{"formula": "NO/Cu(111)", "xc": "rev-vdW-DF2", "minimum bond length from adsorbed-species nitrogen to surface copper [Å]": 1.99, "d(N–O) in the adsorbate [Å]": 1.21}